Computed values

a slab model of the orthorhombic Pca21 ZrO2 (001) surface (free-standing, 6 cation layers) (c-axis polar slab, 1×2 periodicity, 2 × (OH⁻ on the positive, H⁺ on the negative face), 1 Al_Zr and 1 F_O per 53 Å² cell, dopants in the film's middle layers) was studied in r2SCAN on r2SCAN+rVV10 geometries (remark: not checked against measurements; includes a rearrangement of a face; sensitive to the arrangement of H; its sign can depend on which middle layer the dopants took), where its change on doping in the vacuum-level step (polarization's positive face minus polarization's negative face) equals -1.47 eV.